Simulation summary

| compound | case | theory | remark | energetically favoured charge state with EF at the top of the Al0.25Ga0.75N valence band [e] | q(EF = E_CBM), Al0.25Ga0.75N [e] |
|---|---|---|---|---|---|
| an Al vacancy near the interface of Si3N4 on the polar faces of Al0.25Ga0.75N | 5.8 Å into the Al0.25Ga0.75N from interface 1, the metal face, (0001), of Al0.25Ga0.75N against Si3N4, at a site bonded to 4 N | TASK | one site in one model; shallow levels aren't counted; the defect moves or rebonds away from this site; a broken-symmetry spin state | 3 | -3 |